With DFT (r2SCAN), we obtain for the Zn-Mo pair (Zn_In–Mo_In) in cubic indium(III) oxide (charge state +2, at the In site coordinated by 6 O at 2.13–2.23 Å) a q_Bader(In) for one atom 2.9 Å from the defect center of 1.94 e, a q_Bader(O) for one atom 3.0 Å from the defect center of -1.17 e, a q_Bader(In) for one atom 3.3 Å from the defect center of 1.94 e, an O QTAIM charge (single atom, 3.4 Å from the defect centre, lower-valued of 2 site types there) of -1.28 e, a net Bader charge of one oxygen atom located 3.4 Å from the center of the defect, for the higher-valued of 2 kinds of site there of -1.21 e and a q_Bader(In) for one atom 3.8 Å from the defect center of 1.94 e.